Calculated properties

| Formula | Symmetry | Case | Functional | Remark | Result |
|---|---|---|---|---|---|
| 4H-SiC | P63mc | Be on Si's site next to Mg on Si's site | HSE06 | Be_Si–Mg_Si(-4) may not be converged | transition level above valence band (-3/-4) 2.63 eV; transition level below conduction band (-3/-4) 0.51 eV |
| TlDySe$_2$ | No. 166 | Dy-site Zr (Zr$_{\mathrm{Dy}}$) | r2SCAN+rVV10 with HSE06 band edges | 4f levels left out | transition level above valence band (+1/0) 0.99 eV; transition level below conduction band (+1/0) 0.71 eV |